Calculated properties

| compound | symmetry | case | method | valence band maximum below the vacuum level [eV] |
|---|---|---|---|---|
| BaSbTe3(010) | P212121 | - | r²SCAN | 4.91 |
| HfI2(0001) | P63/mmc | - | r²SCAN+rVV10 | 3.33 |
| AgCaLaS2Se(101) | Pnma | - | r²SCAN | 5.44 |
| Ga7AsN8 | Cm | (100) surface | r²SCAN+rVV10 | 5.66 |